Computed values

We ran DFT-r2SCAN on V3RhN (Pm-3m) and found that its chroma C* is 3, its lightness L* is 81, its a* (redness/greenness) is 3, its b* is -1, its smallest principal plasma frequency ħω_p is 3.46 eV and its intermediate principal plasma energy normalized to the largest is 1. We ran DFT-r2SCAN on Hf2Mn3Ir (#166) and found that its chroma C* is 2, its lightness L* is 78, its a* (redness/greenness) is 0.00, its b* is 2, its smallest principal plasma frequency ħω_p is 1.67 eV and its intermediate principal plasma energy normalized to the largest is 0.85. We ran DFT-r2SCAN on Mg2TiO3 (#164) and found that its chroma C* is 18, its lightness L* is 69, its a* (redness/greenness) is -11, its b* is 14, its α_sol (flat surface) is 63 % and its visible light transmittance of a film 200 nm thick is 0.00 %.